DFT results

AgSbF₄ (P4/mmm) by HSE => calculated minimum direct energy gap 3.925 eV, hole effective mass (harmonic mean over directions) 1.697 m_e, median optical transition energy 9.248 eV
C12H36Cl12O6S6Tc3 (P-1), at 3 GPa by r2SCAN0 => largest local spin magnetic moment μ_spin 2.551 μB